Simulation summary

| Compound | Case | Method | Remark | Gibbs energy barrier at 25 °C (largest rise from the reactants or any minimum reached first) [kJ/mol] | Log10 of the Eyring rate per bond in s⁻¹ (25 °C, in pure water) |
|---|---|---|---|---|---|
| hydrolytic cleavage of the indium–phosphorus bond of the InP model compound In(OH)₂(H₂O)-PH₂ by H2O in an aqueous medium | model with 4 extra explicit waters, bond hydrolysis in pure water | ωB97M-V/C-PCM//B3LYP-D4 | this method missed its lab check; rough, as its top isn't a saddle; the metal has fewer neighbors than in many solids, so may react far more easily than its film; the metal may hold too few waters; ωB97M-V's barriers on metals are below measured ones | 136.4 | -11.1 |